Crystal; Symmetry; System; Method; Result
Pd5SbAs; P4/mmm; (001) face, outermost layer a half-occupied layer of As, subsurface 2 Pd; DFT-r2SCAN; outward shift δz of outer As atoms with respect to mid-slab -0.26 Å
ZrGe2 (zirconium digermanide); Cmcm; (001) face, outermost layer ZrGe2, subsurface ZrGe2; DFT-r2SCAN; outward shift δz of outer Zr atoms with respect to mid-slab -0.14 Å